Relaxed structures from a DFT study of Al on Ga's site at the As core of the 30° Shockley partial in GaAs (F-43m)

They can include metastable forms and reference structures, such as a clean host or a free molecule. Learned potentials proposed many of the starting structures, and made any amorphous part.

The defect in the dipole's cell (AlAs288Ga287, charge -2), relaxed in r2SCAN:
576
Lattice="21.4436 -19.6645 0.9696 20.3312 19.6645 -0.8532 0 0 16.0337" pbc="T T T"
As 12.497 9.406 -0.359
Ga 28.73 10.256 -0.289
As 17.194 6.129 -0.184
As 24.155 6.128 -0.152
Ga 19.512 6.94 -0.151
Ga 26.461 6.951 -0.205
As 19.492 9.395 -0.163
As 26.434 9.402 -0.209
Ga 14.83 10.215 -0.232
Ga 21.809 10.214 -0.156
As 14.856 12.676 -0.204
Ga 24.13 13.495 -0.151
As 21.914 2.853 -0.072
Ga 17.245 3.672 -0.119
Ga 24.217 3.675 -0.098
As 21.816 12.667 -0.121
Ga 17.188 13.487 -0.129
As 24.167 15.945 -0.075
Ga 15.102 0.395 0.035
Ga 22.024 0.4 0.045
As 17.25 15.942 -0.043
Ga 19.584 16.774 -0.013
As 12.829 -0.429 0.111
Ga 26.86 -2.859 0.237
Ga 12.934 -2.877 0.263
As 29.295 -6.941 0.403
Ga 10.706 -6.165 0.436
As 10.669 -3.741 0.435
As 31.642 -3.587 0.396
Ga 31.623 -6.07 0.496
As 8.397 -6.976 0.594
Ga 6.144 -2.871 0.726
Ga 33.998 -2.808 0.863
As 6.262 -0.416 0.91
Ga 3.998 0.411 0.941
As 41.205 -0.427 1.116
Ga 38.924 0.41 1.171
As 4.24 2.869 1.21
As 34.158 -0.365 1.281
Ga 6.612 3.649 1.293
As 6.649 6.121 1.383
Ga 34.489 3.749 1.506
As 34.529 6.19 1.535
Ga 8.991 6.918 1.558
Ga 11.329 10.25 1.618
As 11.414 2.787 1.698
As 32.189 2.998 1.674
As 13.686 6.122 1.723
Ga 29.91 7.011 1.67
As 29.892 9.45 1.69
As 9.431 -0.559 1.784
Ga 13.718 3.657 1.799
Ga 27.679 3.686 1.849
As 27.624 6.142 1.79
Ga 16.011 6.94 1.805
As 16.001 9.399 1.785
As 22.965 9.392 1.844
Ga 18.326 10.213 1.839
Ga 25.275 10.214 1.805
As 25.27 12.661 1.838
As 18.427 2.855 1.907
As 25.383 2.858 1.909
Ga 20.738 3.668 1.918
As 20.679 6.122 1.861
Ga 22.991 6.94 1.853
As 18.344 12.67 1.876
Ga 20.667 13.491 1.894
As 23.22 -0.421 2.046
As 30.041 -0.408 1.954
Ga 25.518 0.405 2.008
As 20.721 15.946 1.979
Ga 23.045 16.781 1.956
As 16.242 -0.413 2.082
Ga 11.605 0.339 2.109
Ga 18.544 0.403 2.053
As 18.73 -16.79 2.212
Ga 21.047 -15.963 2.182
As 21.044 -3.687 2.186
Ga 16.382 -2.864 2.202
Ga 23.354 -2.873 2.191
As 21.111 -13.506 2.256
Ga 16.502 -12.667 2.311
Ga 23.435 -12.69 2.269
As 16.505 -10.218 2.33
As 23.454 -10.232 2.293
Ga 18.814 -9.405 2.29
Ga 25.781 -9.423 2.339
As 18.791 -6.954 2.268
As 25.771 -6.963 2.308
Ga 14.143 -6.134 2.336
Ga 21.102 -6.14 2.256
As 14.088 -3.686 2.279
As 28.052 -3.681 2.284
Ga 30.371 -2.822 2.321
Ga 11.868 -9.396 2.446
Ga 28.095 -6.138 2.379
Ga 32.167 0.657 2.376
As 30.452 -10.265 2.487
As 11.84 -6.949 2.453
As 32.793 -6.936 2.537
Ga 9.528 -2.854 2.456
Ga 7.242 -6.175 2.622
As 7.258 -3.745 2.692
Ga 35.135 -6.151 2.759
As 35.189 -3.693 2.845
Ga 37.546 -2.892 2.941
Ga 7.565 0.375 2.95
As 2.866 -0.418 2.959
Ga 0.576 0.413 3.031
As 37.781 -0.438 3.154
Ga 35.502 0.365 3.248
As 7.781 2.828 3.322
As 35.617 2.853 3.459
Ga 10.153 3.58 3.614
As 10.164 6.071 3.602
Ga 33.378 7.005 3.551
Ga 31.084 3.854 3.688
As 31.051 6.269 3.677
Ga 12.489 6.926 3.7
As 12.495 9.404 3.651
Ga 28.74 10.236 3.72
As 14.922 2.845 3.842
As 28.842 2.865 3.84
As 17.188 6.122 3.825
Ga 26.465 6.955 3.8
As 19.491 9.392 3.845
As 26.435 9.404 3.798
Ga 14.826 10.219 3.777
As 14.848 12.683 3.807
As 21.916 2.852 3.931
Ga 17.242 3.665 3.892
Ga 24.217 3.672 3.907
As 24.16 6.126 3.854
Ga 19.509 6.937 3.858
Ga 21.808 10.212 3.852
As 21.818 12.667 3.888
Ga 17.182 13.489 3.883
Ga 24.134 13.491 3.861
As 24.175 15.946 3.941
As 19.755 -0.418 4.048
Ga 22.05 0.4 4.035
Ga 28.912 0.383 3.978
As 17.238 15.945 3.977
Ga 19.57 16.776 3.997
As 26.629 -0.422 4.054
Ga 15.047 0.395 4.081
As 22.193 -16.787 4.178
Ga 17.58 -15.966 4.233
Ga 24.53 -15.966 4.188
As 17.57 -3.688 4.2
As 24.534 -3.696 4.218
Ga 19.87 -2.87 4.176
As 12.74 -0.435 4.184
As 17.644 -13.507 4.297
As 24.593 -13.506 4.275
Ga 19.956 -12.687 4.266
Ga 26.93 -12.699 4.342
As 19.971 -10.23 4.29
Ga 15.348 -9.403 4.342
Ga 22.288 -9.415 4.292
As 15.323 -6.958 4.322
As 22.27 -6.96 4.269
Ga 24.59 -6.15 4.296
Ga 17.626 -6.139 4.269
Ga 12.926 -2.879 4.294
Ga 26.849 -2.867 4.252
As 13.044 -10.222 4.417
As 26.955 -10.233 4.358
As 29.299 -6.937 4.411
As 31.657 -3.585 4.4
Ga 29.289 -9.414 4.463
Ga 10.678 -6.127 4.479
Ga 31.628 -6.069 4.502
As 10.629 -3.668 4.494
As 8.39 -6.988 4.607
Ga 6.165 -2.9 4.738
Ga 34.036 -2.846 4.855
As 6.346 -0.439 4.918
Ga 32.249 0.653 4.859
Ga 4.055 0.413 4.973
As 41.164 -0.423 5.128
Ga 38.874 0.412 5.202
As 4.245 2.874 5.222
As 34.368 -0.431 5.275
Ga 6.6 3.68 5.301
As 6.646 6.141 5.392
Ga 34.51 3.754 5.479
As 34.536 6.193 5.531
As 32.226 2.978 5.636
Ga 8.99 6.923 5.567
Ga 11.328 10.252 5.627
As 11.378 2.775 5.716
As 13.675 6.105 5.734
Ga 29.905 7.011 5.71
As 29.893 9.445 5.714
Ga 13.712 3.636 5.812
Ga 27.67 3.687 5.827
As 27.619 6.141 5.798
Ga 16.004 6.929 5.813
As 15.997 9.391 5.791
Ga 18.323 10.205 5.846
Ga 25.273 10.205 5.816
As 30.239 -0.35 5.948
As 18.439 2.854 5.912
As 25.376 2.856 5.917
Ga 20.747 3.669 5.925
As 20.683 6.122 5.868
Ga 22.994 6.937 5.858
As 22.963 9.389 5.852
As 18.343 12.662 5.881
As 25.263 12.651 5.854
Ga 20.664 13.486 5.901
As 16.311 -0.425 6.05
Ga 18.595 0.403 6.036
Ga 25.483 0.402 6.042
As 20.714 15.941 5.982
Ga 23.034 16.779 5.964
As 23.196 -0.425 6.064
As 18.719 -16.788 6.223
Ga 21.04 -15.962 6.192
As 21.042 -3.69 6.194
Ga 16.41 -2.877 6.2
Ga 23.351 -2.876 6.2
Ga 11.613 0.36 6.25
As 21.107 -13.504 6.264
Ga 16.507 -12.666 6.313
Ga 23.432 -12.686 6.278
As 16.507 -10.219 6.336
As 23.455 -10.227 6.302
Ga 18.816 -9.406 6.297
As 18.791 -6.955 6.275
As 25.778 -6.954 6.318
Ga 14.164 -6.161 6.335
Ga 21.101 -6.142 6.264
As 14.123 -3.714 6.269
As 28.074 -3.661 6.289
Ga 30.399 -2.784 6.319
Ga 11.882 -9.442 6.434
Ga 25.783 -9.416 6.351
As 11.87 -7.008 6.422
Ga 28.105 -6.124 6.386
As 30.451 -10.261 6.497
As 32.789 -6.934 6.548
Ga 7.237 -6.203 6.639
Ga 9.534 -3.003 6.617
As 7.231 -3.769 6.729
Ga 35.129 -6.149 6.777
As 35.172 -3.689 6.879
As 2.847 -0.419 6.945
Ga 37.524 -2.878 6.958
Ga 0.568 0.416 7.011
Ga 7.342 0.409 7.016
As 37.696 -0.418 7.196
As 9.523 -0.622 7.287
Ga 35.405 0.446 7.331
As 7.756 2.839 7.325
As 35.597 2.905 7.479
Ga 10.151 3.582 7.646
As 10.155 6.071 7.613
Ga 33.379 6.982 7.558
Ga 31.084 3.73 7.675
As 31.071 6.18 7.676
Ga 12.486 6.923 7.71
As 12.493 9.401 7.658
Ga 28.729 10.233 7.732
As 14.948 2.845 7.848
As 28.812 2.885 7.839
As 17.196 6.129 7.832
Ga 26.46 6.942 7.812
As 26.431 9.391 7.809
Ga 14.827 10.211 7.784
As 14.852 12.673 7.812
Ga 28.995 0.441 7.913
As 21.918 2.851 7.942
Ga 17.258 3.675 7.896
Ga 24.219 3.673 7.917
As 24.154 6.124 7.864
Ga 19.515 6.94 7.865
As 19.49 9.394 7.854
Ga 21.807 10.21 7.861
As 21.809 12.663 7.899
Ga 17.184 13.485 7.886
Ga 24.123 13.484 7.873
As 26.696 -0.411 8.032
As 17.242 15.94 7.972
As 24.144 15.935 7.953
Ga 19.572 16.774 8.002
As 12.964 -0.465 8.139
As 19.748 -0.419 8.066
Ga 15.209 0.401 8.055
Ga 22.039 0.398 8.054
As 22.191 -16.786 8.185
Ga 17.579 -15.958 8.247
Ga 24.526 -15.963 8.201
As 17.575 -3.694 8.212
As 24.541 -3.688 8.225
Ga 19.874 -2.871 8.186
As 17.64 -13.501 8.308
As 24.59 -13.504 8.282
Ga 19.953 -12.684 8.276
As 19.971 -10.227 8.299
Ga 22.288 -9.412 8.302
As 15.326 -6.97 8.334
As 22.273 -6.956 8.277
Ga 17.628 -6.145 8.279
Ga 24.594 -6.144 8.305
Ga 12.989 -2.926 8.289
Ga 26.859 -2.859 8.253
Ga 26.928 -12.703 8.361
As 13.041 -10.241 8.428
As 26.953 -10.235 8.371
Ga 15.346 -9.418 8.351
As 29.294 -6.938 8.421
As 31.641 -3.585 8.412
Ga 29.286 -9.414 8.474
Ga 10.739 -6.303 8.472
Ga 31.622 -6.068 8.513
As 10.758 -3.899 8.486
As 8.398 -7.002 8.618
Ga 6.116 -2.895 8.76
Ga 33.998 -2.806 8.879
As 6.158 -0.431 8.961
Ga 3.915 0.426 9.006
As 41.186 -0.426 9.117
Ga 38.91 0.413 9.177
As 4.224 2.875 9.24
As 34.159 -0.363 9.296
Ga 6.598 3.654 9.335
As 6.643 6.123 9.41
Ga 34.489 3.749 9.524
As 34.528 6.19 9.553
Ga 8.986 6.919 9.583
Ga 11.327 10.25 9.636
As 11.43 2.792 9.711
As 32.188 2.997 9.692
As 13.69 6.122 9.739
Ga 29.91 6.999 9.688
As 29.897 9.433 9.71
As 9.586 -0.637 9.848
Ga 13.743 3.66 9.816
As 27.623 6.135 9.808
Ga 16.015 6.94 9.822
As 16 9.399 9.802
Ga 25.276 10.211 9.823
As 18.441 2.856 9.922
As 25.382 2.856 9.927
Ga 20.748 3.672 9.934
Ga 27.678 3.681 9.867
As 20.684 6.125 9.877
Ga 22.995 6.941 9.869
As 22.966 9.392 9.861
Ga 18.325 10.211 9.856
As 18.337 12.667 9.893
As 25.272 12.658 9.857
Ga 20.658 13.486 9.913
As 30.04 -0.407 9.972
Ga 25.518 0.403 10.027
As 20.7 15.94 9.996
Ga 23.017 16.775 9.981
As 16.327 -0.424 10.089
As 23.22 -0.421 10.066
Ga 11.785 0.369 10.095
Ga 18.605 0.406 10.065
As 18.724 -16.788 10.229
Ga 21.04 -15.959 10.201
As 21.046 -3.687 10.205
Ga 16.423 -2.877 10.215
Ga 23.356 -2.873 10.208
As 21.106 -13.503 10.273
Ga 16.501 -12.669 10.329
Ga 23.43 -12.687 10.289
As 16.505 -10.221 10.35
As 23.451 -10.229 10.311
Ga 18.814 -9.407 10.307
As 18.792 -6.955 10.287
As 25.768 -6.962 10.329
Ga 14.171 -6.169 10.349
Ga 21.103 -6.14 10.274
As 14.141 -3.72 10.295
As 28.05 -3.68 10.302
Ga 30.37 -2.821 10.338
Ga 25.779 -9.422 10.363
Ga 28.093 -6.137 10.398
Ga 9.586 -3.03 10.449
Ga 32.167 0.657 10.394
As 30.449 -10.264 10.505
Ga 11.892 -9.468 10.462
As 11.89 -7.043 10.469
As 32.791 -6.936 10.553
Ga 7.247 -6.183 10.644
As 7.26 -3.745 10.714
Ga 35.133 -6.151 10.775
As 35.186 -3.693 10.862
Ga 7.498 0.345 10.928
Ga 37.542 -2.891 10.958
As 2.777 -0.425 10.984
Ga 0.512 0.419 11.046
As 37.779 -0.437 11.169
Ga 35.5 0.366 11.265
As 7.813 2.791 11.326
As 35.614 2.855 11.479
As 10.166 6.063 11.614
Ga 33.381 6.996 11.58
Ga 10.186 3.571 11.653
Ga 31.083 3.852 11.707
As 31.052 6.266 11.698
Ga 12.492 6.926 11.717
As 12.495 9.403 11.667
Ga 28.74 10.233 11.735
As 17.196 6.128 11.841
Ga 26.466 6.953 11.818
As 26.436 9.401 11.816
Ga 14.826 10.218 11.794
As 14.846 12.682 11.824
As 14.944 2.85 11.858
As 28.841 2.864 11.859
Ga 17.255 3.673 11.906
Ga 24.218 3.673 11.926
As 24.16 6.126 11.872
Ga 19.514 6.94 11.874
As 19.493 9.395 11.862
Ga 21.809 10.213 11.869
As 21.816 12.666 11.904
Ga 17.179 13.488 11.901
Ga 24.13 13.492 11.877
As 24.17 15.942 11.949
Ga 28.911 0.383 11.997
As 21.917 2.853 11.95
As 17.231 15.943 11.994
Ga 19.561 16.775 12.018
As 12.866 -0.44 12.147
As 19.763 -0.416 12.083
As 26.627 -0.422 12.075
Ga 15.136 0.399 12.058
Ga 22.056 0.401 12.061
As 22.18 -16.785 12.198
Ga 24.519 -15.961 12.22
As 17.578 -3.689 12.23
As 24.531 -3.694 12.238
Ga 19.877 -2.868 12.199
Ga 17.576 -15.964 12.252
As 17.64 -13.505 12.318
As 24.587 -13.503 12.294
Ga 19.952 -12.685 12.286
As 19.967 -10.228 12.31
Ga 22.285 -9.414 12.312
As 22.267 -6.958 12.289
Ga 17.631 -6.14 12.292
Ga 24.588 -6.148 12.316
Ga 12.959 -2.898 12.279
Ga 26.847 -2.867 12.271
Ga 26.929 -12.71 12.376
As 26.955 -10.24 12.38
Ga 15.35 -9.408 12.366
As 15.329 -6.962 12.353
As 29.298 -6.939 12.428
As 31.656 -3.585 12.418
As 13.05 -10.236 12.457
Ga 29.287 -9.416 12.484
Ga 10.72 -6.206 12.46
Ga 31.627 -6.07 12.519
As 10.7 -3.78 12.466
As 8.403 -6.993 12.622
Ga 6.147 -2.867 12.757
Ga 34.037 -2.846 12.873
As 6.258 -0.416 12.923
Ga 32.251 0.652 12.878
Ga 3.992 0.407 12.964
As 41.143 -0.425 13.157
Ga 38.86 0.412 13.226
As 4.242 2.863 13.238
As 34.372 -0.432 13.295
Ga 6.624 3.615 13.335
As 6.655 6.098 13.409
Ga 34.51 3.755 13.503
As 34.536 6.194 13.562
Ga 8.992 6.911 13.585
Ga 11.327 10.249 13.644
As 9.444 -0.587 13.717
As 11.418 2.784 13.723
As 32.226 2.977 13.656
As 13.688 6.12 13.748
Ga 29.905 7.017 13.728
As 29.893 9.451 13.733
Ga 13.725 3.656 13.826
Ga 27.67 3.689 13.846
As 27.619 6.144 13.817
Ga 16.012 6.939 13.829
As 16.002 9.398 13.808
Ga 25.277 10.215 13.831
As 18.437 2.857 13.932
As 25.375 2.858 13.937
Ga 20.745 3.671 13.944
As 20.684 6.125 13.886
Ga 22.995 6.941 13.876
As 22.967 9.393 13.868
Ga 18.327 10.21 13.863
As 18.345 12.665 13.898
As 25.274 12.663 13.864
Ga 20.665 13.488 13.918
As 30.24 -0.351 13.966
As 20.717 15.942 13.997
Ga 23.037 16.779 13.976
As 16.294 -0.416 14.087
As 23.193 -0.423 14.092
Al 11.612 0.334 14.117
Ga 18.582 0.406 14.067
Ga 25.481 0.404 14.064
As 18.714 -16.789 14.242
Ga 21.034 -15.96 14.213
As 21.039 -3.687 14.22
Ga 16.401 -2.868 14.221
Ga 23.349 -2.874 14.222
As 21.105 -13.503 14.283
Ga 16.506 -12.664 14.337
Ga 23.429 -12.685 14.299
As 23.454 -10.226 14.319
Ga 18.814 -9.403 14.319
As 18.788 -6.952 14.302
As 25.778 -6.954 14.335
Ga 21.099 -6.14 14.286
As 14.112 -3.696 14.297
As 28.074 -3.661 14.307
Ga 30.399 -2.785 14.337
As 16.505 -10.215 14.363
Ga 25.783 -9.416 14.369
Ga 14.157 -6.144 14.356
Ga 28.105 -6.125 14.404
As 30.451 -10.27 14.511
Ga 11.88 -9.427 14.468
As 11.866 -6.992 14.463
Ga 9.546 -2.868 14.472
As 32.788 -6.936 14.564
Ga 7.246 -6.167 14.646
As 7.261 -3.736 14.721
Ga 35.128 -6.15 14.795
As 35.172 -3.69 14.898
Ga 37.524 -2.88 14.979
As 2.835 -0.421 14.96
Ga 7.601 0.316 14.997
Ga 0.564 0.416 15.035
As 37.699 -0.42 15.225
Ga 35.407 0.443 15.354
As 7.807 2.79 15.355
As 35.599 2.901 15.499
As 10.168 6.069 15.625
Ga 33.374 6.999 15.586
Ga 10.169 3.579 15.654
Ga 31.085 3.735 15.693
As 31.071 6.186 15.695
Ga 12.491 6.929 15.724
Ga 28.997 0.443 15.93
As 14.934 2.849 15.866
As 28.813 2.888 15.857
As 26.699 -0.41 16.05
As 19.726 -0.416 16.098
As 22.193 -16.787 16.199
Ga 24.532 -15.965 16.214
As 17.557 -3.683 16.24
As 24.542 -3.687 16.243
Ga 19.86 -2.868 16.209
Ga 17.579 -15.96 16.267
As 17.641 -13.502 16.328
As 24.593 -13.506 16.297
Ga 19.954 -12.684 16.296
As 19.972 -10.228 16.318
Ga 22.289 -9.412 16.32
As 22.274 -6.956 16.296
Ga 17.616 -6.135 16.303
Ga 24.594 -6.143 16.321
Ga 26.935 -12.713 16.368
As 26.957 -10.243 16.382
Ga 15.339 -9.402 16.374
As 15.311 -6.952 16.362
As 13.032 -10.218 16.464
Ga 29.288 -9.418 16.488
